Calculated properties

additional C atom in a-MoN, in one cell, at the highest saddle of the easiest endless path, with nearby atoms N 1.95, N 1.97, Mo 2.01, Mo 2.10, Mo 2.15 Å away by r2SCAN (remark: a learned potential made the glass) => imaginary vibrational frequency of C in the fixed host (lowest of three modes) 315 cm⁻¹, vibrational frequency of C in the fixed host (middle of three modes) 415 cm⁻¹, vibrational frequency of C in the fixed host (highest of three modes) 685 cm⁻¹